compound, symmetry, case, theory, remark, result
"acetic acid adsorbed on AlN(10-10), with one NH2 on each top Al and one H on each top N", -, "intact molecule, surface coverage 1.08 nm^-2", r2SCAN+rVV10, "not checked against measurements; at best metastable, as a reacted form is lower in r2SCAN+rVV10", adsorption energy (negative if bound) -0.69 eV
the gas-phase protolysis MoCl4 + PH3 → Mo(PH2)Cl3 + HCl, -, -, CCSD(T)//ωB97X-D3(BJ), "the same calculation in ωB97M-V missed its lab check on activation energies; its basis overbinds saddles with such heavy atoms, so the barrier is probably too low", "activation enthalpy at 298 K (from separated reactants, triplet path) 91.2 kJ/mol"
ZrSi2, "Cmcm, no. 63", "rhenium substituting for zirconium (Re_Zr), chemical potentials bounded by the elemental phases or spontaneous vacancy formation, competing compounds not considered", RPBE on r2SCAN geometries, not checked against measurements, "solution energy (Zr-rich, Re from bulk Re) 2.99 eV; solution energy (Si-rich, Re from bulk Re) 1.33 eV"
"surface Al(C2H5)3 splitting into Al(C2H5)2 and C2H5, all adsorbed, on Al/Sc-terminated Al3Sc(111) precovered with 6.9 Br per nm²", -, lateral cell area: 1.16 nm², rev-vdW-DF2, -, Al-C distance in the transition state (breaking bond) 2.65 Å; magnitude of the transition state's imaginary frequency (rigid slab) 80 cm-1; net Bader charge on the adsorbate in the transition state 0.77 e; zero-point correction to the forward barrier -0.03 eV
clean Cu(111) surface, -, "O atom (bonded to C and Ge) of intact adsorbed Ge(OMe)4, adsorbed at a surface density of 1.14 × 10¹⁴ per cm²", r2SCAN ΔSCF on r2SCAN+rVV10 geometries, "its lab check passed, but had no case like this; at best metastable, as a reacted form is lower; the hole is probably overscreened in this small cell", "core-level O 1s binding energy (from the Fermi level, calibrated to one measured line) 531.06 eV"
amorphous phase of Al3O3N, -, "reaction Al-O + H2 → Al-H + H-O of one molecule with one Al-O bond, one representative scissile bond of 1.79 Å making angles of 119° and 139° at O, first shells: 2 O and 2 N around the attacked Al, 3 Al around the leaving O", r2SCAN on r2SCAN+rVV10 geometries, not checked against measurements; a learned potential made the glass; the search is unsure in glasses with a metal, energy of the molecule beside the bond before it reacts (relative to the free gas and the empty glass) 1.19 eV
H-doped anatase TiO2 (I41/amd) with 0.781% of the O sites substituted (4.6×10²⁰ cm⁻³), -, "periodic dopants in the neutral charge state, lattice vectors of the r2SCAN-relaxed undoped host, spin-orbit effects omitted", TASK on r2SCAN geometries, the same calculation in HSE06 missed its lab check, optical effective mass (undoped host with as many electrons in rigid bands) 0.811 m_e; unscreened plasma energy (undoped host with as many electrons in rigid bands) 0.881 eV
"(La, Na) co-doped BaTiO3 perovskite (1 La and 1 Na on Ba sites per 8 f.u.)", -, "minimum-energy configuration among those sampled, fully optimized, Cm symmetry, a ≤ b ≤ c in pseudocubic notation", r2SCAN+rVV10, "this method missed its lab check; the cell is polar, so this may be a frozen ferroelectric's response; its force constants are noisier than usual", soft-mode frequency along a 81 cm-1; soft-mode frequency along b 85 cm-1; soft-mode frequency along c 85 cm-1; soft-mode share of the ionic permittivity along a 0.12; soft-mode share of the ionic permittivity along b 0.13; soft-mode share of the ionic permittivity along c 0.13
"the aqueous cleavage of the Si-C bond of Si(OH)3-CH2F (a cluster model of a low-k film, as made or after a plasma) by OH⁻", -, "3 further explicit waters, etchant at 1 mol/L, associative path", ωB97M-V/SMD//B3LYP-D4, this method missed its lab check, "Gibbs energy of the reactant complex relative to the separated reactants (25 °C) -12.7 kJ/mol; Gibbs energy of the first transition state relative to the separated reactants (Si-O forms, 25 °C) 32.7 kJ/mol; Gibbs energy of the intermediate relative to the separated reactants (adduct, 25 °C) 3.3 kJ/mol; Gibbs energy of the second transition state relative to the separated reactants (Si-C breaks and H transfer, 25 °C) 86.8 kJ/mol; Gibbs energy of the product complex relative to the separated reactants (25 °C) -117.6 kJ/mol"
HfSiO4, I41/amd, "Al on Si's site next to F on O's site, charge -1, spin 1/2, about Cs symmetry, nucleus: O with 1 Si at 1.60 Å and 2 Hf at 2.14 to 2.18 Å, 2.14 Å from the atom with the most spin", HSE06, "this charge is never the stable one; the sign means little, as η is near 1", quadrupole coupling eQVzz/h of ¹⁷O 2.85 MHz; field-gradient asymmetry η 0.99
"aminated monoclinic HfO2(001), with 3.8 bridging NH2 and 3.8 bridging OH per nm², then modified (added HF: 5.7 per nm²)", -, "recoil ejection of F from the surface, F coordinated to 1 Hf of the surface and sitting 2.32 Å below the top atom, one run after a 8.616 eV kick straight out along the normal, lateral cell area 1.06 nm², 0 K", r2SCAN molecular dynamics, the fragment may still share charge with the slab where its flight was stopped, rise of the F (at 5.87 fs) 0.54 Å; rise of the F (at 12.2 fs) 1.07 Å; rise of the F (at 17.88 fs) 1.52 Å; rise of the F (at 25.07 fs) 2.06 Å; rise of the F (at 31.29 fs) 2.50 Å; rise of the F (at 39.08 fs) 3.04 Å
CoCl2 + HCOOH → Co(HCOO)Cl + HCl (gas-phase protonolysis), -, -, ωB97M-V//ωB97X-D3(BJ), -, Eckart tunneling factor at the highest transition state (100 °C) 1; Eckart tunneling factor at the highest transition state (200 °C) 1; Eckart tunneling factor at the highest transition state (300 °C) 1; Eckart tunneling factor at the highest transition state (400 °C) 1
Ruddlesden-Popper Sr5Ti4O13 supercell (2 f.u.) in which Pb replaces 2 of the Sr atoms, -, "lowest-energy arrangement among those sampled, no residual stress, space group P-1, a ≤ b on the ideal Ruddlesden-Popper lattice", PBEsol on r2SCAN+rVV10 geometries, not checked against measurements, mean Born effective charge of Ti along a 7.14 e; mean Born effective charge of Ti along b 6.75 e; mean Born effective charge of Ti along c 6.64 e; mean Born effective charge of O along a -3.23 e; mean Born effective charge of O along b -3.11 e; mean Born effective charge of O along c -3.12 e
amorphous Si3N4 with 4.3 NH2 and 4.3 NH per nm², -, "band of the rock of NH2 bonded to Si (the higher in wavenumber of 2 such; one mode per cell) at the reacting site after the step N-H* + Hf(NMe2)4 → N-Hf(NMe2)3* + HNMe2, 1.2 nm² cell", PBEsol, "not checked against measurements; one small patch, and a learned potential made the glass; the product may have lower forms; rough, from few k-points", "infrared intensity (per cell, summed over both in-plane directions) 110 km/mol"
SiO2 on the polar planes of GaN, -, "Ga dangling bond (backed by three N) with added OH (charge 0; 0.4 Å into the amorphous SiO2 from the interface at the Ga face (0001) of GaN; nearest its centre are O at 0.6 Å, H at 1.1 Å and Ga at 1.5 Å) in a stack", PBEsol on HSE06 geometries, atoms' shifts narrowly missed their lab check; one small model of the interface, initial-state O 1s binding-energy shift caused by the defect (one atom 3.5 Å from the defect's centre) 0.01 eV; initial-state Si 2p binding-energy shift caused by the defect (one atom 3.6 Å from the defect's centre) -0.30 eV; initial-state Ga 2p binding-energy shift caused by the defect (mean over 2 atoms 4.0 Å from the defect's centre) 0.03 eV; initial-state Ga 2p binding-energy shift caused by the defect (one atom 4.3 Å from the defect's centre) 0.07 eV; initial-state N 1s binding-energy shift caused by the defect (one atom 4.5 Å from the defect's centre) 0.09 eV; initial-state Ga 2p binding-energy shift caused by the defect (one atom 4.6 Å from the defect's centre) 0.24 eV
4H-SiC, -, "arsenic–chlorine defect pair (As_Si–Cl_C), 4H polytype, charge -1, spin 1/2, on the hexagonal site of C and the hexagonal site of Si, about C1 symmetry, nucleus: Si with 3 C at 1.83 to 1.84 Å and 1 Cl at 2.40 Å, with the most spin", DD-PBE0 on HSE06 geometries, the isotropic part lacks core polarization, isotropic ²⁹Si hyperfine coupling a -78.2 MHz; axial ²⁹Si hyperfine coupling b (A∥ = a + 2b) -37.1 MHz